Compound, Case, Functional, Remark, Nuclear quadrupole coupling constant C_Q of ¹⁷O [MHz]
amorphous InGaZnO4 quenched at 270 K/ps, "O atom (bonded to 3 In and 1 Zn at 1.88 to 2.33 Å), quenched sample no. 6, free of defects", LAK on r2SCAN geometries, such values missed their lab check; a learned potential made the glass, 2.25